Computed values

| compound | case | functional | lowest Wiberg bond order from Hf to the ligand's carboxyl O | highest Wiberg bond order from Hf to the ligand's carboxyl O | Wiberg bond order from Hf to the ligand's amine N | lowest Wiberg bond order from Hf to hydroxide | highest Wiberg bond order from Hf to hydroxide | lowest Wiberg bond order from Hf to water |
|---|---|---|---|---|---|---|---|---|
| [Hf(C5H7NO4)(OH)2(H2O)2](aq) | distorted pentagonal bipyramidal, singlet, ligand bound by 1 amine N and 2 carboxyl O; ligand, in any protonation state: L-glutamate | ωB97M-V/SMD//B3LYP-D4 with no outer waters | 0.48 | 0.52 | 0.34 | 0.80 | 0.85 | 0.30 |